DFT results

At the r2SCAN on HSE06 geometries level, a vacancy of Si in alpha-quartz SiO2 (space group P3221) (charge -1, spin 1/2, about C1 symmetry, nucleus: O with 1 O at 1.44 Å and 1 Si at 1.74 Å, part of the defect, 2.92 Å from the atom with the most spin) (remark: this charge is never the stable one) shows a ¹⁷O quadrupolar coupling constant CQ of -20.1 MHz and a ∫(ρ↑ − ρ↓) dV over the atom's Voronoi cell of 0.036 electrons. According to r2SCAN on HSE06 geometries, the Cu_Zr defect in monoclinic zirconium dioxide (charge +1, spin 1, about C1 symmetry, nucleus: O with 3 Zr at 2.08 to 2.19 Å and 1 O at 2.30 Å, 4.96 Å from the atom with the most spin) (remark: a lower, rearranged state exists) has a ¹⁷O quadrupolar coupling constant CQ of -3.50 MHz and a ∫(ρ↑ − ρ↓) dV over the atom's Voronoi cell of 0.246 electrons. According to r2SCAN on HSE06 geometries, La on Hf's site in monoclinic HfO2 (space group P21/c) (charge +2, spin 3/2, about C1 symmetry, nucleus: O with 2 Hf at 2.05 to 2.22 Å, 1 O at 2.31 Å and 1 La at 2.35 Å, 5.96 Å from the atom with the most spin, mean of 2 alike) (remark: a lower, rearranged state exists) has a ¹⁷O quadrupolar coupling constant CQ of -7.73 MHz and a ∫(ρ↑ − ρ↓) dV over the atom's Voronoi cell of 0.468 electrons. At the r2SCAN on HSE06 geometries level, a vacancy of Hf in HfSiO4 (space group I41/amd) (charge +2, spin 1, about C2 symmetry, nucleus: O with 1 Si at 1.63 Å and 2 Hf at 2.12 to 2.33 Å, 2.65 Å from the atom with the most spin, mean of 2 alike) (remark: the state is in doubt) shows a ¹⁷O quadrupolar coupling constant CQ of 2.69 MHz and a ∫(ρ↑ − ρ↓) dV over the atom's Voronoi cell of 0.058 electrons. According to r2SCAN on HSE06 geometries, the Cu_Ti defect in anatase titanium dioxide (charge 0, spin 3/2, about C2v symmetry, nucleus: O with 1 Cu at 2.02 Å and 2 Ti at 2.10 Å, 2.02 Å from the atom with the most spin) (remark: a lower, rearranged state exists) has a ¹⁷O quadrupolar coupling constant CQ of -11.6 MHz and a ∫(ρ↑ − ρ↓) dV over the atom's Voronoi cell of 0.951 electrons. According to r2SCAN on HSE06 geometries, a vacancy of O next to a vacancy of Zn in wurtzite ZnO (space group P63mc) (charge +1, spin 1/2, about C1 symmetry, nucleus: O with 3 Zn at 1.99 to 2.00 Å, with the most spin) has a ¹⁷O quadrupolar coupling constant CQ of -6.15 MHz and a ∫(ρ↑ − ρ↓) dV over the atom's Voronoi cell of 0.530 electrons. At the r2SCAN on HSE06 geometries level, the Cu_Al defect in α-aluminum oxide (charge -1, spin 1/2, about C1 symmetry, nucleus: O with 3 Al at 1.81 to 1.91 Å and 1 Cu at 1.98 Å, 1.98 Å from the atom with the most spin, mean of 2 alike) shows a ¹⁷O quadrupolar coupling constant CQ of 2.06 MHz and a ∫(ρ↑ − ρ↓) dV over the atom's Voronoi cell of 0.025 electrons. At the r2SCAN on HSE06 geometries level, N on O's site next to interstitial H in rutile GeO2 (space group P42/mnm) (charge +1, spin 1/2, about Cs symmetry, nucleus: O with 3 Ge at 1.89 to 1.92 Å and 1 H at 2.14 Å, 2.67 Å from the atom with the most spin, mean of 2 alike) shows a ¹⁷O quadrupolar coupling constant CQ of 7.55 MHz and a ∫(ρ↑ − ρ↓) dV over the atom's Voronoi cell of 0.022 electrons. At the PBEsol on HSE06 geometries level, the W_In–V_Ga center in IGZO (space group P2/m, #10) (Ga and Zn ordered in rows, charge +2, spin 1, on the In site with 6 O at a mean 2.19 Å, about C1 symmetry, nucleus: O with 2 Ga at 1.89 to 2.17 Å and 2 Zn at 1.98 to 1.99 Å, 4.27 Å from the atom with the most spin) (remark: the sign means little, as η is near 1) shows a ¹⁷O quadrupolar coupling constant CQ of 2.95 MHz. At the r2SCAN on HSE06 geometries level, the Na_In defect in c-indium(III) oxide (charge -1, spin 1/2, on the In site with 6 O at a mean 2.18 Å, about C1 symmetry, nucleus: O with 3 In at 2.16 to 2.40 Å and 1 Na at 2.48 Å, with the most spin) (remark: this charge is never the stable one) shows a ¹⁷O quadrupolar coupling constant CQ of -11.8 MHz and a ∫(ρ↑ − ρ↓) dV over the atom's Voronoi cell of 0.712 electrons. At the r2SCAN on HSE06 geometries level, F on O's site next to a vacancy of N in Si2N2O (space group Cmc21) (charge +1, spin 1/2, about C1 symmetry, nucleus: O with 2 Si at 1.61 to 1.63 Å, 1.61 Å from the atom with the most spin) (remark: this charge is never the stable one) shows a ¹⁷O quadrupolar coupling constant CQ of -5.00 MHz and a ∫(ρ↑ − ρ↓) dV over the atom's Voronoi cell of 0.037 electrons. At the PBEsol on HSE06 geometries level, interstitial C in β-Ga2O3 (space group C2/m) (charge +3, spin 1/2, about Cs symmetry, nucleus: O with 1 C at 1.37 Å and 2 Ga at 1.97 to 2.15 Å, 1.37 Å from the atom with the most spin, mean of 2 alike) (remark: this charge is never the stable one; the sign means little, as η is near 1) shows a ¹⁷O quadrupolar coupling constant CQ of 7.77 MHz. At the r2SCAN on HSE06 geometries level, the V_Mg–H_i center in magnesium oxide (charge +1, spin 1, about Cs symmetry, nucleus: O with 6 Mg at 2.08 to 2.14 Å, 2.94 Å from the atom with the most spin, mean of 4 alike) (remark: HSE06, which gave the structure, may spread the hole too far) shows a ¹⁷O quadrupolar coupling constant CQ of -0.74 MHz and a ∫(ρ↑ − ρ↓) dV over the atom's Voronoi cell of 0.036 electrons. According to r2SCAN on HSE06 geometries, the C_O defect in rutile tin dioxide (space group P4_2/mnm, #136) (charge -1, spin 1/2, about C2v symmetry, nucleus: O with 3 Sn at 2.04 to 2.11 Å, 3.0 Å from the atom with the most spin, mean of 4 alike) has a ¹⁷O quadrupolar coupling constant CQ of 6.23 MHz and a ∫(ρ↑ − ρ↓) dV over the atom's Voronoi cell of 0.007 electrons. At the r2SCAN on HSE06 geometries level, the Ti_Hf defect in ordered Hf0.5Zr0.5O2 (space group Pc, #7) (polar orthorhombic phase, Hf and Zr in alternate (001) planes, charge +2, spin 1, about C1 symmetry, nucleus: O with 2 Zr at 2.19 to 2.31 Å, 1 Ti at 2.21 Å and 1 O at 2.49 Å, with the most spin) (remark: a lower, rearranged state exists) shows a ¹⁷O quadrupolar coupling constant CQ of -12.4 MHz and a ∫(ρ↑ − ρ↓) dV over the atom's Voronoi cell of 0.770 electrons. At the r2SCAN on HSE06 geometries level, the N_i–O_i center in 4H-silicon carbide (4H polytype, charge +2, spin 1/2, about Cs symmetry, nucleus: O with 1 C at 1.43 Å and 2 Si at 1.71 to 1.74 Å, part of the defect, 2.11 Å from the atom with the most spin) shows a ¹⁷O quadrupolar coupling constant CQ of 8.70 MHz and a ∫(ρ↑ − ρ↓) dV over the atom's Voronoi cell of 0.015 electrons.